* RuAl (Pm-3m, #221), randomly distributed In_Ru substitutional defects, 2.8 per 100 lattice sites, or 6% of the Ru sites: GGA-PBEsol closest In···In contact 3.18 Å, minimum interatomic distance r_min for In-Ru pairs 2.74 Å, minimum interatomic distance r_min for In-Al pairs 2.65 Å, closest Ru···Ru contact 2.87 Å, minimum interatomic distance r_min for Ru-Al pairs 2.42 Å, closest Al···Al contact 2.66 Å
* W (Im-3m, #229), randomly distributed In_W substitutional defects, 3.0 per 100 lattice sites: GGA-PBEsol closest In···In contact 2.79 Å, minimum interatomic distance r_min for In-W pairs 2.76 Å, closest W···W contact 2.60 Å
* TiSi2 (Fddd, #70), randomly distributed In_Si substitutional defects, 11.9 per 100 lattice sites, or 18% of the Si sites: GGA-PBEsol closest In···In contact 2.70 Å, minimum interatomic distance r_min for In-Ti pairs 2.61 Å, minimum interatomic distance r_min for In-Si pairs 2.59 Å, closest Ti···Ti contact 2.91 Å, minimum interatomic distance r_min for Ti-Si pairs 2.46 Å, closest Si···Si contact 2.42 Å